First-principles data

crystal	case	method	remark	energy of the molecule beside the bond before it reacts (relative to the free gas and the empty glass) [eV]
a-SiOCN containing 11 at.% H (Si₄₀O₄₀N₁₈C₁₀H₁₄ cell)	reaction Si-N + CH3OH → Si-OCH3 + H-N of one molecule with one Si-N bond, one representative scissile bond of 1.72 Å making angles of 122° and 127° at N, first shells: 2 O and 2 N around the attacked Si, 3 Si around the leaving N	PBE0-D3(BJ) on r²SCAN+rVV10 geometries	not checked against measurements; the glass is a bond-switching model	-0.17
amorphous CaMgSi2O6	reaction Ca-O + H2 → Ca-H + H-O of one molecule with one Ca-O bond, at one 2.24 Å bond picked for a low transition state, with the attacked Ca bonded to 5 O, and the leaving O to 1 Si, 1 Mg and 1 Ca at angles of 99° and 107° to the bond	r²SCAN+rVV10	not checked against measurements; a learned potential made the glass; other bonds change too; the search is unsure in glasses with a metal	0.00